{"formula": "AlSb", "case": "Nb incorporated on the Al sublattice", "xc": "r2SCAN+rVV10", "Bader charge of the Nb atom (defect charge +1) [e]": 1.08, "Bader charge of the Nb atom (defect charge 0) [e]": 0.99, "Bader charge of the Nb atom (defect charge -1) [e]": 0.77, "Bader charge of the Nb atom (defect charge -2) [e]": 0.46}